Computed values

According to DFT (r2SCAN), Ba4Ni2O7 (space group C2/m) has a highest magnetic moment on any atom of 0.75 μB, a magnetisation μ_0M of 0.06 T and an energy by which FM order is favored over the best competing order of -24.8 meV per magnetic atom.

According to DFT (r2SCAN), cubic Laves phase CaIr2 has a highest magnetic moment on any atom of 0.24 μB, a magnetisation μ_0M of 0.10 T, a Fermi-level spin polarization magnitude of 2 % and an energy by which FM order is favored over the best competing order of 4.8 meV per magnetic atom.

According to DFT (r2SCAN), Sr5CoP4 (space group Pnma) has a highest magnetic moment on any atom of 1.83 μB, a magnetisation μ_0M of 0.00 T and an energy by which FM order is favored over the best competing order of -69 meV per magnetic atom.

At the DFT (r2SCAN) level, GeNbO (space group P21/c) (remark: the magnetic order is undecided) shows a highest magnetic moment on any atom of 0.07 μB, a magnetisation μ_0M of 0.01 T, a Fermi-level spin polarization magnitude of 16 % and an energy by which FM order is favored over the best competing order of 0.0 meV per magnetic atom.

According to DFT (r2SCAN), Cu12ZrV4Se16 (space group I-43m) has a highest magnetic moment on any atom of 1.09 μB, a magnetisation μ_0M of 0.06 T, a Fermi-level spin polarization magnitude of 100 % and an energy by which FM order is favored over the best competing order of 13 meV per magnetic atom.

According to r²SCAN+U, Cu2Mg3MnV4O16 (space group C2/m) (remark: the magnetic order is undecided) has a highest magnetic moment on any atom of 4.10 μB, a magnetisation μ_0M of 0.12 T and an energy by which FM order is favored over the best competing order of -21 meV per magnetic atom.

In experiments on FeSi (phase not stated), the saturation moment per atom is 0.1 μB (5 K, disordered alloy, per Fe atom, magnetisation measurements). According to DFT (r2SCAN), iron monosilicide (FeSi) (space group P21/c) has a highest magnetic moment on any atom of 1.29 μB, a magnetisation μ_0M of 0.00 T, a Fermi-level spin polarization magnitude of 0.00 % and an energy by which FM order is favored over the best competing order of -17 meV per magnetic atom.

According to r²SCAN+U, Mg12Cd2Zn4Ni3O21 (space group P-3m1) (remark: the magnetic order is undecided) has a highest magnetic moment on any atom of 1.70 μB, a magnetisation μ_0M of 0.17 T and an energy by which FM order is favored over the best competing order of 0.0 meV per magnetic atom.